First-principles data

compound  space group  case  functional  calculated band gap [eV]
Fe4CoPt3(100) surface  I4/mmm  thickness t = 7.5 Å  HISS  0.00
TiCu5Au4  C2/m  -  SG4  0.00
Ni4Zn  R-3m  -  HSE  0.00
Sr4NiS6  R-3c  -  GGA-PBEsol  0.32